First-principles data

InAlGaScO6 (R3), ε_[0001] = -1.5%, uniaxial by LDA → lowest Γ-point phonon frequency excluding acoustic modes (imaginary reported as negative) 153.5 cm-1
Mn2CoFeB4 (Pm) by SevenNet-l3i5 (machine-learned potential) → lowest Γ-point phonon frequency excluding acoustic modes (imaginary reported as negative) 163.8 cm-1